Calculated properties

At the r²SCAN level, Mg2CuAgAs2 [Pm] shows a shortest Cu–As bond length of 2.48 Å, a shortest Mg–Cu bond length of 2.54 Å, a shortest Mg–Ag bond length of 2.64 Å and a shortest Ag–As bond length of 2.65 Å.